At the DFT-r2SCAN level, Ho<sub>2</sub>Au [I4/mmm] shows an E<sub>f</sub> of -0.62 eV/atom.
According to r2SCAN+rVV10, Zr<sub>3</sub>Se<sub>2</sub>S<sub>4</sub> [P3m1] has an E<sub>f</sub> of -1.72 eV/atom.
At the r2SCAN+rVV10 level, LuOF [P42/mmc] shows an E<sub>f</sub> of -4.13 eV/atom.
According to DFT-r2SCAN, BaOs<sub>4</sub>B<sub>4</sub> [P4<sub>2</sub>/n] has an E<sub>f</sub> of -0.19 eV/atom.
According to DFT-PBE, Gd2Y4O9 [C2/m] has an E<sub>f</sub> of -3.49 eV/atom.
According to DFT-r2SCAN, Os<sub>4</sub>Ir [R3m] has an E<sub>f</sub> of 0.02 eV/atom.
In the lab, Na3P (P63/mmc) shows a formation enthalpy of -32 kcal/mol, or -0.347 eV/atom (Na3As type). According to LAK, hexagonal Na3P [P63/mmc] has an E<sub>f</sub> of -0.47 eV/atom.
According to DFT-PBE, RbPbLuF<sub>6</sub> [P1] (spin-unpolarized) has an E<sub>f</sub> of -3.17 eV/atom.
At the DFT-PBE level, Sc<sub>4</sub>ZrAlSi<sub>4</sub> [Amm2] shows an E<sub>f</sub> of -0.76 eV/atom.
At the r2SCAN+U+rVV10 level, NbWCl6 [C2] shows an E<sub>f</sub> of -1.26 eV/atom.
At the DFT-r2SCAN level, RaSrHf<sub>2</sub>O<sub>6</sub> [Pmma] shows an E<sub>f</sub> of -3.59 eV/atom.
According to DFT-r2SCAN, CsPbTaO<sub>4</sub> [Cm] has an E<sub>f</sub> of -2.33 eV/atom.
According to r2SCAN+D4, P<sub>4</sub>S<sub>6</sub>Br<sub>6</sub> [R3] has an E<sub>f</sub> of -0.29 eV/atom.
At the DFT-r2SCAN level, pseudobrookite-type Ga<sub>2</sub>TiO<sub>5</sub> shows an E<sub>f</sub> of -2.51 eV/atom.
According to DFT-r2SCAN, LiCuSc<sub>2</sub>S<sub>4</sub> [C2/m] has an E<sub>f</sub> of -1.69 eV/atom.
At the r2SCAN+rVV10 level, AcAuSn [F-43m] shows an E<sub>f</sub> of -0.87 eV/atom.